Within r2SCAN on r2SCAN+rVV10 geometries, a surface Zr atom (bonded to 6 O, and to N of the adsorbate; 1.8 Å below the adsorbate-free surface's top heavy atom; one of 2 alike) beside reacted benzotriazole (split into C6H4N3 (on Zr) and H (on O)) on hydroxylated (-111) face of monoclinic-phase ZrO2 bearing 4.5 bridging OH groups per square nanometer (coverage 0.75 per nm²) (remark: other products may be lower) is found to have a ground-state Bader charge of Zr of 2.63 e, a QTAIM charge of Zr in the presence of the core hole, including the hole's charge of 2.67 e and a max–min spread in initial-state Zr 3d5/2 chemical shifts among like atoms of 0.26 eV.

Within RPBE//r2SCAN+rVV10, the reaction SiMe3(NMe2) → C5H14NSi* + H* (by C-H scission; SiMe3(NMe2) = (dimethylamino)trimethylsilane) on ruthenium (0001) with 100% of its fcc hollows filled by adsorbed H (1.01 nm² cell) (remark: not checked against measurements) is found to have a ΔE, separated reactants → adsorbed products of 1.75 eV.

An inhibitor layer of acetylacetone (enol) (bound by Hacac + H* → C5H7O2* + H2) on Si(100)-(2×1) with H-Si-Si-H surface dimers (one H per dimer atom) (1.18 nm² cell, 0.8 molecules per nm²) was studied in r2SCAN+rVV10 (remark: this layer may not form), where its surface coverage θ from the molecules' van der Waals radii equals 0.26, its maximum pinhole diameter equals 7.5 Å and its mean height of the topmost atoms of the molecules above the surface equals 4.8 Å.

A C atom (in C10H14InO4; bonded to O and 2 C; one of 4 alike) of the adsorbed product of the step O-H* + In(acac)3 → O-In(acac)2* + Hacac on amorphous InGaZnO4 with 6.9 OH per nm² (coverage 0.86 per nm²) was studied in HSE06 ΔSCF on r2SCAN+rVV10 geometries (remark: not checked against measurements; one small patch, and a learned potential made the glass; the surface is metastable, as it has a lower form; the product may have lower forms; less sure, as electrons probably drifted into a level that the hole pulls down), where its core-level C 1s binding-energy shift (relative to C bonded to O and 2 C in gaseous In(acac)3) equals -0.14 eV.

The reaction [C6H5S]* + Mo(CO)6 → [C6H5S]Mo(CO)5* + CO at a full inhibitor layer of benzenethiol (bound by PhSH + NH2* → C6H5S* + NH3; 3.4 per nm²), less one molecule per cell, on amorphous Si3N4 with 4.3 NH2 and 4.3 NH per nm² (1.16 nm² cell) was studied in r2SCAN+rVV10 (remark: not checked against measurements; its edge-sharing tetrahedra may be unusually reactive; one patch of a glass that a learned potential made; the slab has a lower form), where its ΔE, separated reactants → adsorbed products equals 1.34 eV and its reaction energy to the fully separated products, referenced to the separated reactants equals 1.35 eV.

gaseous ReO3(NH2) (name: amidotrioxorhenium) was studied in CCSD(T)//ωB97X-D3(BJ) (remark: not checked against measurements), where its IP_vert equals 11.06 eV, its AIE equals 10.76 eV, its vertical electron affinity (VEA) equals 0.65 eV, its electron affinity E(optimized neutral) − E(optimized anion) equals 1.37 eV and its E(neutral) − E(anion) at the anion's equilibrium geometry equals 1.82 eV.

Within PBE0-D3(BJ)//ωB97X-D3(BJ), the GeFCl + Cl⁻ channel of DEA to gaseous GeFCl2 (remark: not checked against measurements) is found to have a thermochemical threshold at 0 K of -1.61 eV.

a vacant O site in a metal–insulator–metal structure of orthorhombic Hf0.5Zr0.5O2 and (111)-oriented TiN electrodes with 5.6 extra O atoms per square nanometer (6.3 Å from the electrode's outer plane at interface 1, in the orthorhombic Hf0.5Zr0.5O2, at a site bonded to 2 Hf + 2 Zr, 6.3×10¹³ per cm²) was studied in r²SCAN (remark: one site in one model), where its electrons donated by the defect to the electrode (Bader) equals -0.74 and its shortest interatomic distance across the vacancy (Zr–Hf) equals 3.33 Å.

Within PBEsol + Boltzmann transport with a constant relaxation time, α-AlLuB4 (r2SCAN structure, axes c < a < b) (remark: the same calculation in r2SCAN missed its lab check on Hall coefficients for a constant mean free path; the mean Hall coefficient's sign depends on the scattering that is assumed; so anisotropic that a polycrystal's value can lie far from the mean) is found to have an ordinary Hall coefficient R0 at 295 K in a weak field parallel to a (negative for electron-like carriers) of 4.04 ×10⁻¹⁰ m³/C, an initial slope dρ_H/dB of the ordinary Hall resistivity for B ∥ b at 295 K (negative if electron-like) of -2.17 ×10⁻¹⁰ m³/C, an ordinary Hall coefficient R0 in the low-field limit (T = 295 K, H ∥ c, negative for electrons) of -8.45 ×10⁻¹⁰ m³/C and an ordinary ⟨RH⟩ (295 K, B → 0, orientation average) of -2.19 ×10⁻¹⁰ m³/C.

the reaction of MoO2F2 with N2H4 to form MoO2(NH2NH)F and HF in the gas phase was studied in transition-state theory with Eckart tunneling on ωB97M-V//ωB97X-D3(BJ) (remark: this method missed its lab check on rates), where its log₁₀ of the rate coefficient in cm³ molecule⁻¹ s⁻¹ at 100 °C in the high-pressure limit equals -16.4, its log₁₀ of the rate coefficient in cm³ molecule⁻¹ s⁻¹ at 200 °C in the high-pressure limit equals -16.0, its log₁₀ of the rate coefficient in cm³ molecule⁻¹ s⁻¹ at 300 °C in the high-pressure limit equals -15.7 and its log₁₀ of the rate coefficient in cm³ molecule⁻¹ s⁻¹ at 400 °C in the high-pressure limit equals -15.5.

wurtzite AlN with Be on 8.33% of the cation sites and Ge on 8.33% of the cation sites (stress-free, one quasi-random Al40Be4Ge4N48 cell) was studied in r2SCAN+rVV10, where its mean Z*⊥(N), perpendicular to c equals -2.52 e and its Z*33(N), mean, with axis 3 along c equals -2.67 e.

yttrium disilicide (space group P6/mmm, #191) (r2SCAN structure) was studied in HSE06 + Boltzmann transport with a constant relaxation time (remark: the same calculation in r2SCAN missed its lab check on Hall coefficients for a constant mean free path; the lattice has imaginary phonons at 295 K in one or more functionals; the mean Hall coefficient's sign depends on the scattering that is assumed), where its ordinary Hall coefficient R0 at 295 K in a weak field parallel to a (negative for electron-like carriers) equals -0.586 ×10⁻¹⁰ m³/C, its ordinary Hall coefficient R0 in the low-field limit (T = 295 K, H ∥ c, negative for electrons) equals 0.566 ×10⁻¹⁰ m³/C and its ordinary ⟨RH⟩ (295 K, B → 0, orientation average) equals -0.202 ×10⁻¹⁰ m³/C.

Within r2SCAN+rVV10, the reaction Si (adatom) + Ga (top layer) → Si (top layer) + Ga (adatom) (incorporation of an adatom) on clean GaAs(110) (1.35 nm² cell) (remark: not checked against measurements) is found to have an incorporation energy (negative if favourable) of -0.80 eV.

Within r2SCAN ΔSCF, a defect pair of a substitutional B atom and a substitutional N atom in carbon (space group Fd-3m, #227) (charge 0, atom: N with 3 C at 1.53 Å and 1 B at 1.60 Å, part of the defect) (remark: such values missed their lab check) is found to have a N 1s core-level binding energy shift relative to substitutional N on the C site in charge state +1 of -1.76 eV, an initial-state component of the N 1s XPS chemical shift, referenced to nitrogen substituting for carbon in the +1 charge state of -2.03 eV and a final-state contribution to the N 1s core-level shift relative to N on the C site in charge state +1 of 0.27 eV.

Within PBE0-D3(BJ)//ωB97X-D3(BJ), gaseous Mn(OAc)2 (name: bis(acetato)manganese) (remark: not checked against measurements; a ground state's spin is unsure) is found to have an electron affinity E(optimized neutral) − E(optimized anion) of 0.33 eV and an E(neutral) − E(anion) at the anion's equilibrium geometry of 1.49 eV.

Within ωB97M-V//ωB97X-D3(BJ), the gas-phase dissociation Fe(dmbd)(CO)2 → Fe(dmbd)(CO) + CO (dmbd: 2,3-dimethylbutadiene) (remark: not checked against measurements; a ground state's spin is unsure; spin-contaminated) is found to have a BDE at 0 K of 1.15 eV.

F occupying the oxygen site in amorphous 3:1:1 In-Ga-Zn oxide (at an O site originally bonded to In at 2.09 Å, In at 2.12 Å, In at 2.15 Å, Fermi level at the conduction band minimum, against ½F2 and ½O2) was studied in r²SCAN (remark: a learned potential made the glass; not checked against measurements; one site in one model), where its energy required to form the defect in charge state +1 equals -1.86 eV.

Within rev-vdW-DF2 on r2SCAN+rVV10 geometries, one H2O molecule in amorphous SiO2 (OH/Si = 1/6, modeled as Si36O75H6) (remark: not checked against measurements; the glass is a bond-switching model) is found to have an incorporation energy at the lowest-energy site (relative to the isolated gas species, negative if bound, median of 5 supercells) of -0.67 eV.

An O atom (bonded to 2 Ga and 1 Zn; 3.09 Å from the defect) at an O vacancy holding one H (charge -1; as H on metal; the missing O was bonded to 1 Ga and 2 Zn; nearest metals Zn at 2.0 Å, Zn at 2.0 Å, Ga at 2.1 Å, In at 2.6 Å and Ga at 3.3 Å) in amorphous oxide with a metal composition of In:Ga:Zn = 5:1:3 was studied in r²SCAN (remark: such values missed their lab check; a learned potential made the glass; metals trap two of the electrons, and in HSE06 such forms are almost never as stable as charge +1), where its ¹⁷O quadrupole coupling C_Q (eQV_zz/h) equals 5.83 MHz and its η (EFG) equals 0.45.

Within GGA-PBEsol, Mg on Al's site in a stack of amorphous Al2O3 between Mo(110) electrodes (2.9 Å from the electrode's outer plane at interface 1, at a site bonded to 4 O, 8.9×10¹³ per cm²) (remark: one site in one model; includes another atom's leaving its site; includes a wider rearrangement of the stack; not checked against measurements) is found to have a formation energy at the electrode's Fermi level (against hcp Mg and fcc Al) of 0.07 eV.

An N atom (in C12H31MoN4; bonded to C and Mo; accepting an H bond from O; one of 2 alike) of reacted Mo(NtBu)2(NMe2)2 (turned into C12H31MoN4 (with H from the slab, on O)) on amorphous SiO2 surface at a coverage of 4.1 OH per nm² (coverage 0.34 per nm²) was studied in r2SCAN on r2SCAN+rVV10 geometries (remark: one small patch, and a learned potential made the glass; the surface is metastable, as it has a lower form; other products may be lower), where its ground-state Bader charge of N equals -1.16 e, its QTAIM charge of N in the presence of the core hole, including the hole's charge equals -1.10 e, its gain in QTAIM electron population of the adsorbate due to the core hole (exaggerates the charge transfer) equals 0.13 and its max–min spread in initial-state N 1s chemical shifts among like atoms equals 0.18 eV.

Cu adatom on free-standing 1H-MoSe2 monolayer with a MoSe_6 vacancy, one Mo removed with all six nearest Se was studied in RPBE on r2SCAN+rVV10 geometries (remark: the same calculation in r2SCAN+rVV10 missed its lab check; the empty opening is metastable), where its binding energy at the most stable site, relative to the free atom (positive = bound) equals 3.75 eV and its most favorable site energy, adatom on the perfect sheet as reference equals -3.08 eV.

SiCl3F/NiSi2(111) (Si-terminated) was studied in rev-vdW-DF2 (remark: this method missed its lab check on binding energies), where its Gibbs free energy change on adsorption (harmonic) at 200 °C and 10 Pa equals 0.82 eV, its Gibbs free energy change on adsorption (harmonic) at 300 °C and 10 Pa equals 1.06 eV and its Gibbs free energy change on adsorption (harmonic) at 400 °C and 10 Pa equals 1.29 eV.

Within ωB97M-V//ωB97X-D3(BJ), the gas-phase dissociation ReCl5⁻ → ReCl4 + Cl⁻ (remark: not checked against measurements) is found to have a dissociation energy D_0 of 3.02 eV.

Within r2SCAN+rVV10, one Bi atom on free-standing graphene with a divacancy whose 4 rim atoms are each terminated by one H (at the transition state for passing through) is found to have an atom–sheet distance, measured from the sheet's mid-plane of 0.00 Å, a QB(Bi) of 1.00 e, a Hirshfeld-partitioned spin magnetization on Bi of 0.73 μB, a net spin magnetization of 1 μB, a minimum Bi–C distance of 2.30 Å and a sheet distortion energy (E_dist) of 5.59 eV.

Within PBEsol (partly with r2SCAN force constants) + T-matrix and Boltzmann transport, Si incorporated on the N sublattice in w-aluminium nitride (charge -1, no free-carrier scattering, 1e20 defects/cm³, averaged over directions) (remark: the same calculation in r2SCAN missed its lab check on dopants that give free carriers; the defect's scattering is probably a little low; the change in the bonds probably reaches beyond the atoms calculated) is found to have a lattice thermal conductivity (LTC) at T = 200 K of 176 W/m·K, a lattice thermal conductivity (LTC) at T = 400 K of 97.7 W/m·K and a lattice thermal conductivity (LTC) at T = 600 K of 70.4 W/m·K.

Within rev-vdW-DF2//r2SCAN+rVV10, the reaction Hf(OCH3)* + F* + Si(CH3)3(OCH3)(g) → Hf(OCH3)2* + SiF(CH3)3(g) at a top Hf atom (originally bonded to 6 F) on (100) surface of HfF4 (1.52 nm² cell) (remark: not checked against measurements; a state may be metastable) is found to have a reaction energy of the ligand uptake step of -0.29 eV.

the gas-phase reaction HN(CH3)2 + cyclo[OSiH2OSiH2OSiH2OSiH2] → CH3N(CH3)SiH2OSiH2OSiH2OSiH2OH (second reactant: a molecular model of a siloxane ring of four Si; surface modeled: silica) was studied in ωB97X-D3(BJ), where its hydrogen–nitrogen distance across the broken bond in the product equals 1.86 Å, its MBO(H···N) for the cleaved bond in the product equals 0.07, its product H-O bond length (bond formed by the reaction) equals 0.98 Å, its Mayer bond order of the product's new hydrogen–oxygen bond equals 0.88, its product Si-N bond length (bond formed by the reaction) equals 1.73 Å and its Mayer bond order of the product's new silicon–nitrogen bond equals 1.03.

Within r²SCAN, an In atom (bonded to 5 O; 3.47 Å from the defect) at an O vacancy (charge +2; the missing O was bonded to 2 In and 2 Zn; nearest metals Zn at 2.3 Å, In at 2.5 Å, In at 2.7 Å, Zn at 3.1 Å and Zn at 3.2 Å) in non-crystalline In-Zn oxide of metal composition In:Zn = 1:1 (remark: such values missed their lab check, which had only other elements; a learned potential made the glass) is found to have a ¹¹⁵In C_Q of -309 MHz and a η (EFG) of 0.27.

Within r²SCAN, In2Ca4N (space group I41/amd, #141) (r2SCAN structure) is found to have an areal ballistic conductance for transport normal to the (001) plane of 0.0472 ×10¹⁵ S/m², an areal ballistic conductance for transport normal to the (100) plane of 0.229 ×10¹⁵ S/m², an areal ballistic conductance for transport normal to the (110) plane of 0.244 ×10¹⁵ S/m², an areal ballistic conductance for transport normal to the (101) plane of 0.228 ×10¹⁵ S/m² and an areal ballistic conductance for transport normal to the (111) plane of 0.243 ×10¹⁵ S/m².

Within r²SCAN, an O atom (neighbours Ga at 1.88 Å (which has 4 O), Ga at 1.98 Å (5 O), Ga at 2.10 Å (5 O), Ga at 2.23 Å (6 O); H at 2.25 Å; 2.25 Å from the defect) at interstitial H (charge 0; as H on metal; nearest metals Ga at 2.1 Å, Ga at 2.2 Å, Ga at 2.9 Å, Ga at 2.9 Å and In at 3.1 Å) in amorphous In-Ga oxide (In:Ga = 1:5) (remark: a learned potential made the glass; the structure isn't a minimum in HSE06; this form is never the stable one in HSE06) is found to have an isotropic component of the ¹⁷O hyperfine tensor of -30.4 MHz, a ¹⁷O HFC tensor principal value of least magnitude of -16.0 MHz, a principal ¹⁷O hyperfine coupling constant of intermediate magnitude of -16.4 MHz and a largest-magnitude principal value of the ¹⁷O hyperfine tensor of -58.8 MHz.

Within PBE0-D3(BJ)//ωB97X-D3(BJ), the gas-phase dissociative electron attachment e⁻ + SiEtCl3 → SiCl3 + C2H5⁻ (remark: not checked against measurements) is found to have a thermochemical threshold at 0 K of 4.08 eV.